Calculated properties

1. Ca2AlTaO6 (space group P21/c): r2SCAN crystal density 5.77 g/cm^3, decomposition energy ΔEd (compound minus competing phases) -30 meV atom⁻¹, cohesion energy 6.63 eV atom⁻¹
2. TlSbO3 (space group Fd-3m): r2SCAN+rVV10 crystal density 8.41 g/cm^3, cohesion energy 4.12 eV atom⁻¹